Calculated properties

alpha-Al2O3 (R-3c), Ru on Al's site, charge 0, spin 1/2, about C3 symmetry, nucleus: O with 4 Al at 1.84 to 1.98 Å, 3.84 Å from the atom with the most spin, mean of 3 alike by HSE06 → a_iso(¹⁷O) -1.24 MHz, anisotropic part b of the ¹⁷O hyperfine interaction (A∥ = a_iso + 2b) -0.41 MHz, CQ(¹⁷O) 2.29 MHz, quadrupolar asymmetry parameter ηQ 0.42, net spin within the atom's Voronoi cell 0.001 electrons, p-orbital spin population in the atom's PAW sphere 0.001 electrons
ordered Hf0.5Zr0.5O2 (Pc), Ta-on-Hf substitution, net spin 0 μB at charge -3 and 1 μB at charge -4 by HISS (remark: the host also self-traps holes; such values missed their lab check) → vertical emission energy for radiative hole capture at charge state -4 4.90 eV